Calculated properties

| crystal | space group | method | volume [Å³/atom] |
|---|---|---|---|
| CaAg2Ge | Cmc2_1 | DFT-r2SCAN | 21 |